Calculated properties

Q: What does TPSS give for a two-dimensional structure of AlB₃N₄?
A: The electron affinity is 1.31 eV.